Task: estimate the PBE+D3(BJ) result for ReWS4 [P-6m2] (on the lattice of TaWS4).
Answer: density of states within about 0.2 eV of the Fermi level 0.463 states/eV per atom, spin polarisation near the Fermi level 17.45 % and largest spin moment on one atom 0.467 μB

Q: What does LDA give for 2H-SiC [P63mc] (started as wurtzite)?
A: The energy relative to the P63mc (form 1) structure is 3.34 meV/atom.